Computed values

crystal & case & theory & remark & energy of the +2/+1 transition level relative to the valence-band edge of InP [eV] \\
\hline
near-interface V_P at the Al2O3/InP(001) interface, In-terminated & 7.9 Å into the InP from interface 2, the lower cation-terminated (001) face of InP against Al2O3, at a site bonded to 4 In & r²SCAN & one site in one model; one charge is only metastable; the same calculation in HSE06 missed its lab check & -0.10 \\